Computed values

amorphous mixed oxide of indium, gallium and zinc in the atomic proportions 4:1:1, O atom (neighbours In at 2.09 Å (which has 4 O), Zn at 2.22 Å (5 O), In at 2.22 Å (5 O), In at 2.28 Å (6 O)), quenched structure 4, no defects, broadening of 1 eV, energy axis shifted so the ZnO peak matches experiment by LAK with a full core hole on r2SCAN geometries (remark: not checked against measurements; a learned potential made the glass) → O K-edge absorption intensity at the top of peak 1 of 2 (as a cross section) 1.20 Mb, maximum cross-section σ_max of O K-edge absorption peak 2 of 2 0.33 Mb
a-InGaZnO₄ (cooling rate 270 K/ps), O atom (of a hydroxyl; neighbours Zn at 1.86 Å (which has 3 O), Zn at 1.96 Å (5 O); H at 0.983 Å; 0.98 Å from the defect) at interstitial H (charge +1; as a hydroxyl; nearest metals Zn at 2.3 Å, Zn at 2.4 Å, Ga at 2.5 Å, Ga at 2.8 Å and In at 3.2 Å), broadened by 1 eV, energy scale aligned to the experimental peak of ZnO by r2SCAN with half a core hole (remark: not checked against measurements; a learned potential made the glass) → O K-edge absorption intensity at the top of peak 1 of 4 (as a cross section) 1.24 Mb, maximum cross-section σ_max of O K-edge absorption peak 2 of 4 0.98 Mb, O K-edge XANES intensity at the top of peak 3 of 4 (as a cross section) 0.91 Mb, O K-edge NEXAFS peak height (absolute cross section, 4th of 4 peaks) 0.59 Mb
amorphous In-Zn oxide (In:Zn = 1:3), O atom (neighbours Zn at 1.92 Å (which has 4 O), In at 2.09 Å (6 O), In at 2.15 Å (5 O)), defect-free, quenched sample 1, 1 eV broadening, energy scale calibrated to ZnO's measured peak by r2SCAN with a full core hole (remark: not checked against measurements; a learned potential made the glass) → O K-edge absorption intensity at the top of peak 1 of 3 (as a cross section) 0.86 Mb, maximum cross-section σ_max of O K-edge absorption peak 2 of 3 0.74 Mb, O K-edge XANES intensity at the top of peak 3 of 3 (as a cross section) 0.89 Mb
amorphous mixed oxide of indium, gallium and zinc in the atomic proportions 3:1:2, O atom (neighbours Ga at 1.87 Å (which has 4 O), Zn at 1.98 Å (4 O), Zn at 1.99 Å (4 O), In at 2.54 Å (4 O); 3.35 Å from the defect) at an O vacancy (charge 0; the missing O was bonded to 2 In and 1 Ga; nearest metals Ga at 1.5 Å, In at 1.8 Å, In at 2.5 Å, Ga at 3.4 Å and Zn at 3.5 Å), broadened by 1 eV, energy scale aligned to the experimental peak of ZnO by r2SCAN with half a core hole (remark: not checked against measurements; a learned potential made the glass) → O K-edge absorption intensity at the top of peak 1 of 2 (as a cross section) 1.55 Mb, maximum cross-section σ_max of O K-edge absorption peak 2 of 2 0.45 Mb
a-InGaO (In:Ga = 3:1), mean spectrum of 8 random O atoms, quenched structure 3, no defects, broadening of 1 eV, energy axis shifted so the ZnO peak matches experiment by r2SCAN with a full core hole (remark: not checked against measurements; a learned potential made the glass) → O K-edge absorption intensity at the top of peak 1 of 2 (as a cross section) 1.03 Mb, maximum cross-section σ_max of O K-edge absorption peak 2 of 2 0.67 Mb
amorphous In-Ga-Zn oxide (In:Ga:Zn = 1:3:6), O atom (neighbours Zn at 1.83 Å (which has 3 O), Zn at 1.90 Å (4 O), Zn at 1.96 Å (4 O)), defect-free, quenched sample 1, 1 eV broadening, energy scale calibrated to ZnO's measured peak by r2SCAN with a full core hole (remark: not checked against measurements; a learned potential made the glass) → O K-edge absorption intensity at the top of peak 1 of 3 (as a cross section) 1.00 Mb, maximum cross-section σ_max of O K-edge absorption peak 2 of 3 0.78 Mb, O K-edge XANES intensity at the top of peak 3 of 3 (as a cross section) 0.50 Mb
amorphous In-Ga-Zn oxide (In:Ga:Zn = 1:1:2), O atom (of a hydroxyl; neighbours In at 2.17 Å (which has 5 O), Zn at 2.26 Å (6 O), In at 2.27 Å (5 O); H at 0.971 Å; 0.97 Å from the defect) at interstitial H (charge +1; as a hydroxyl; nearest metals In at 2.5 Å, In at 2.6 Å, Zn at 2.7 Å, In at 2.8 Å and Zn at 2.8 Å), 1 eV broadening, energy scale calibrated to ZnO's measured peak by r2SCAN with a full core hole (remark: not checked against measurements; a learned potential made the glass) → O K-edge absorption intensity at the top of peak 1 of 2 (as a cross section) 1.16 Mb, maximum cross-section σ_max of O K-edge absorption peak 2 of 2 1.07 Mb
amorphous-phase Ga₂O₃, mean spectrum of 8 random O atoms, quenched structure 2, no defects, broadening of 1 eV, energy axis shifted so the ZnO peak matches experiment by LAK with a full core hole on r2SCAN geometries (remark: not checked against measurements; a learned potential made the glass) → O K-edge absorption intensity at the top of peak 1 of 2 (as a cross section) 1.18 Mb, maximum cross-section σ_max of O K-edge absorption peak 2 of 2 0.78 Mb
amorphous mixed oxide of indium, gallium and zinc in the atomic proportions 10:1:1, O atom (neighbours In at 2.10 Å (which has 6 O), Ga at 2.11 Å (5 O), In at 2.16 Å (6 O), In at 2.17 Å (6 O)), quenched structure 2, no defects, broadening of 1 eV, energy axis shifted so the ZnO peak matches experiment by r2SCAN with a full core hole (remark: not checked against measurements; a learned potential made the glass) → O K-edge absorption intensity at the top of peak 1 of 3 (as a cross section) 0.90 Mb, maximum cross-section σ_max of O K-edge absorption peak 2 of 3 0.95 Mb, O K-edge XANES intensity at the top of peak 3 of 3 (as a cross section) 0.34 Mb
amorphous mixed oxide of indium, gallium and zinc in the atomic proportions 1:1:4, O atom (neighbours Ga at 1.82 Å (which has 4 O), Zn at 1.95 Å (4 O), In at 2.16 Å (5 O)), quenched structure 3, no defects, broadening of 1 eV, energy axis shifted so the ZnO peak matches experiment by r2SCAN with a full core hole (remark: not checked against measurements; a learned potential made the glass) → O K-edge absorption intensity at the top of peak 1 of 4 (as a cross section) 0.78 Mb, maximum cross-section σ_max of O K-edge absorption peak 2 of 4 1.15 Mb, O K-edge XANES intensity at the top of peak 3 of 4 (as a cross section) 0.47 Mb, O K-edge NEXAFS peak height (absolute cross section, 4th of 4 peaks) 0.39 Mb
amorphous In-Ga-Zn oxide (In:Ga:Zn = 1:2:1), O atom (neighbours Ga at 1.90 Å (which has 4 O), Zn at 1.90 Å (4 O), In at 2.10 Å (6 O), In at 2.47 Å (6 O)), defect-free, quenched sample 3, 1 eV broadening, energy scale calibrated to ZnO's measured peak by r2SCAN with a full core hole (remark: not checked against measurements; a learned potential made the glass) → O K-edge absorption intensity at the top of peak 1 of 2 (as a cross section) 1.16 Mb, maximum cross-section σ_max of O K-edge absorption peak 2 of 2 0.99 Mb
amorphous-phase In₂O₃, O atom (neighbours In at 2.08 Å (which has 5 O), In at 2.14 Å (5 O), In at 2.23 Å (5 O), In at 2.26 Å (6 O)), quenched structure 3, no defects, broadening of 1 eV, energy axis shifted so the ZnO peak matches experiment by r2SCAN with half a core hole (remark: not checked against measurements; a learned potential made the glass) → O K-edge absorption intensity at the top of peak 1 of 3 (as a cross section) 1.19 Mb, maximum cross-section σ_max of O K-edge absorption peak 2 of 3 0.93 Mb, O K-edge XANES intensity at the top of peak 3 of 3 (as a cross section) 0.40 Mb
amorphous In-Ga-Zn oxide (In:Ga:Zn = 5:1:3), O atom (neighbours Ga at 1.86 Å (which has 4 O), Zn at 1.98 Å (4 O), In at 2.19 Å (6 O), In at 2.21 Å (5 O); 3.99 Å from the defect) at an O vacancy (charge 0; the missing O was bonded to 3 In and 1 Zn; nearest metals In at 1.7 Å, In at 1.9 Å, Zn at 2.2 Å, In at 2.7 Å and In at 3.5 Å), 1 eV broadening, energy scale calibrated to ZnO's measured peak by r2SCAN with a full core hole (remark: not checked against measurements; a learned potential made the glass) → O K-edge absorption intensity at the top of peak 1 of 2 (as a cross section) 1.10 Mb, maximum cross-section σ_max of O K-edge absorption peak 2 of 2 0.51 Mb
amorphous mixed oxide of indium, gallium and zinc in the atomic proportions 5:1:6, O atom (neighbours Zn at 1.98 Å (which has 4 O), In at 2.03 Å (4 O), In at 2.31 Å (7 O), In at 2.35 Å (6 O)), quenched structure 2, no defects, broadening of 1 eV, energy axis shifted so the ZnO peak matches experiment by r2SCAN with a full core hole (remark: not checked against measurements; a learned potential made the glass) → O K-edge absorption intensity at the top of peak 1 of 3 (as a cross section) 0.84 Mb, maximum cross-section σ_max of O K-edge absorption peak 2 of 3 0.70 Mb, O K-edge XANES intensity at the top of peak 3 of 3 (as a cross section) 0.41 Mb
amorphous mixed oxide of indium, gallium and zinc in the atomic proportions 2:1:2, O atom (neighbours Ga at 1.86 Å (which has 4 O), Ga at 1.92 Å (5 O), Zn at 1.97 Å (4 O)), quenched structure 1, no defects, broadening of 1 eV, energy axis shifted so the ZnO peak matches experiment by r2SCAN with a full core hole (remark: not checked against measurements; a learned potential made the glass) → height of the only peak in the O K-edge absorption cross-section 1.29 Mb
amorphous mixed oxide of indium, gallium and zinc in the atomic proportions 1:3:2, O atom (neighbours Ga at 1.88 Å (which has 5 O), Zn at 1.91 Å (4 O), Ga at 2.00 Å (5 O), In at 2.19 Å (6 O)), quenched structure 3, no defects, broadening of 1 eV, energy axis shifted so the ZnO peak matches experiment by r2SCAN with a full core hole (remark: not checked against measurements; a learned potential made the glass) → O K-edge absorption intensity at the top of peak 1 of 2 (as a cross section) 1.19 Mb, maximum cross-section σ_max of O K-edge absorption peak 2 of 2 0.82 Mb